formula	symmetry	theory	calculated band gap [eV]
lanthanum thallium sulfide LaTlS2	R-3m	HSE06	2.71
molybdenum silicide MoSi	P213	PBEsol+DMFT	0.00